Zr₃GeP (Cmcm, orthorhombic) by SOGGA11 -> volume 20.6 A^3/atom